crystal  case  functional  remark  reaction energy of the ligand's uptake [eV]
LaCl3(10-10)  reaction La* + PEt3(g) → La(PEt3)* at a top La atom (originally bonded to 8 Cl), 1.96 nm² cell  HSE06-D3(BJ)//r2SCAN+rVV10  not checked against measurements  -1.52